DFT results

r²SCAN run on Ga1 Mg1 (Pm-3m, cubic) finished: density = 4.21 g/cm^3, signed distance to the hull of all other phases (positive above) = 60 meV atom⁻¹, cohesion energy = 2.39 eV/atom, DOS at the Fermi level = 0.32 per eV per atom